Ga2MgS2Se2 in C2, No. 5 / DFT (r2SCAN) / net magnetic moment 0.00 μB/atom
NOsW2 in P4/nmm, No. 129 / r2SCAN, with independent particles / film's extinction coefficient k at 365 nm 3.14 / film's refractive index n at 365 nm 3.56
CsScTe2 in R-3m, No. 166, temperature: 900, bands: hse06, carriers: electrons, doping: 19 / AMSET without the carriers' screening of phonons (r2SCAN's bands fitted to HSE06's, with spin-orbit coupling) / Seebeck coefficient with 10¹⁹ electrons per cm³ at 900 K by AMSET -486 μV/K / peak power factor with electrons at 900 K by AMSET 11.2 μW/(cm K²) / peak power factor with electrons at 900 K by AMSET along the best axis 15.3 μW/(cm K²) / ratio of the best axis's peak power factor with electrons at 900 K by AMSET to the worst axis's at that doping 5.1 / peak figure of merit with electrons at 900 K for an assumed lattice 0.68
In4LiP3STe in R3m, No. 160, temperature: 300 / Boltzmann equation in PET-MAD, on a structure that the potential relaxed and DFT didn't / mean lattice thermal conductivity at 300 K by the Boltzmann equation in a learned potential 13.66 W/(m K) / lattice thermal conductivity in its best direction at 300 K by the Boltzmann equation in a learned potential 19.65 W/(m K) / lattice thermal conductivity in its worst direction at 300 K by the Boltzmann equation in a learned potential 1.68 W/(m K) / ratio of the best direction's lattice thermal conductivity to the worst's at 300 K by the Boltzmann equation in a learned potential 11.69 / mean lattice thermal conductivity with one isotope of each element at 300 K by the Boltzmann equation in a learned potential 13.90 W/(m K) / mean width of the phonons, as a share of their frequency, at 300 K by the Boltzmann equation in a learned potential 0.98 %
Ba3P2 in I-42d, No. 122 / r2SCAN+rVV10 / volume 35.0 Å³/atom
PtGe2 in Pnnm, (100) surface / DFT (r2SCAN) / surface energy 1.18 J/m2
BF7S(10-10) surface in P63mc, No. 186 / r2SCAN+rVV10 / surface energy 0.16 J/m2
CF6O in P21, No. 4 / HSE06+D3 / calculated band gap 6.60 eV
ScHf3Be4Ge4 in P-6m2 / DFT (r2SCAN) / phonon-limited resistivity at 300 K 15.9 μΩ cm
BeCu2O2 in I4/mmm, No. 139 / DFT (r2SCAN) / calculated band gap 1.44 eV
Ba2C12HF in P3m1, No. 156 / DFT (r2SCAN) / density 3.72 g/cm³ / energy above competing phases 33 meV/atom / cohesive energy 6.65 eV/atom / states at Fermi level 0.16 per eV per atom
AlBeCrSe4(010) surface in Imma, No. 74 / DFT-PBEsol / surface energy 0.75 J/m2
C4SrW4(100) surface in I4/m, No. 87 / DFT (r2SCAN) / work function 2.86 eV
GeN4SiZn2(101) surface in I-4, No. 82 / DFT (r2SCAN) (remark: may be polar) / surface energy 2.65 J/m2
S3SbSc(110) surface in Pna21, No. 33 / DFT (r2SCAN) / surface energy 0.46 J/m2
Be2SiS4 in Pmn21 / r2SCAN+rVV10 / formation energy -0.99 eV/atom
InNbO3 in Fd-3m, No. 227 / DFT (r2SCAN) / net magnetic moment 0.00 μB/atom
Fe5AlS8 in P3m1 / DFT (r2SCAN) / formation energy -0.63 eV/atom
Al6Ni7O18Sr in P-1, No. 2, temperature: 300 / Boltzmann equation in r2SCAN+U (remark: without scattering by spins) / mean lattice thermal conductivity in r2SCAN+U at 300 K 4.45 W/(m K) / lattice thermal conductivity in its worst direction at 300 K by the Boltzmann equation in r2SCAN+U 3.87 W/(m K) / ratio of the best direction's lattice thermal conductivity to the worst's at 300 K by the Boltzmann equation in r2SCAN+U 1.37
AgIr3O8 in C2/m, No. 12, treated as non-magnetic / DFT (r2SCAN) / volume 11.0 Å³/atom
WO3 in P63/m / a learned potential, harmonic, on a structure that the potential relaxed and DFT didn't / lowest optical phonon at Γ (negative if imaginary) by a learned potential 40 cm⁻¹ / highest phonon at Γ without the LO shift by a learned potential 1041 cm⁻¹ / lowest phonon among the waves that double the cell (negative if imaginary) by a learned potential 17 cm⁻¹ / most imaginary phonon (negative, or 0 if there is none) by a learned potential 0 cm⁻¹ / top of the phonon spectrum by a learned potential 1043 cm⁻¹ / mean phonon frequency by a learned potential 415 cm⁻¹
NbS3-I in P-1, No. 2 / r2SCAN+rVV10 / bulk modulus 47 GPa
K3GeBS5 in P-1 / DFT (r2SCAN) / bulk modulus 11 GPa
BeGaNS in R3m, No. 160 / HSE06 with spin-orbit coupling where it matters, at 300 K / density-of-states mass of the electrons in HSE06 0.40 mₑ